Simulation summary

AlMe3 adsorbed on amorphous SiO2 with 4.1 OH per nm², adsorbed as the whole molecule, 0.69 per square nanometre by HSE06-D3//r2SCAN+rVV10 (remark: the same calculation in r2SCAN+rVV10 missed its lab check; one small patch, and a learned potential made the glass; the surface is metastable, as it has a lower form; at best metastable, as a reacted form is lower in r2SCAN+rVV10) => adsorption energy (against half a free Al2Me6 molecule) -0.58 eV
bare molybdenum(110) versus amorphous HfO$_2$, OH coverage 6.7 nm⁻², initial uptake of MoO2Cl2 after the inhibitor 3-hexyne (100 Pa; a layer with a one-molecule gap in each cell wherever it stays), P$_{prec}$ = 10 Pa by transition-state theory on optB88-vdW//r2SCAN+rVV10 (no better than guessing on published processes) (remark: r2SCAN+rVV10 missed its lab check on sticking probabilities; first steps on ideal surfaces, not a film's selectivity; one patch of a glass that a learned potential made; this approach missed its lab check on selectivity; uptake on Mo(110) may be too high) => log10 of the uptake rate on Mo(110) over that on HfO2 (250 °C) 0.0, log10 of the uptake rate on Mo(110) over that on HfO2 (400 °C) 0.0, log10 of the uptake rate on Mo(110) over that on HfO2 (550 °C) 0.1
wurtzite gallium nitride (space group P6$_3$mc, hexagonal), nickel replacing gallium, charge 0, spin 3/2, about C3v symmetry, nucleus: Ga with 4 N at 1.95 Å, 5.18 Å from the atom with the most spin by PBEsol on HSE06 geometries (remark: the isotropic part lacks core polarization) => isotropic ⁶⁹Ga hyperfine coupling a -1.48 MHz, axial ⁶⁹Ga hyperfine coupling b (A∥ = a + 2b) 0.02 MHz
zinc-blende Ge$_{0.5}$Si$_{0.5}$, gallium replacing germanium, ordered model, q = -1 by r²SCAN => on-site force constant of Ga (in any direction) 11.2 eV/Å²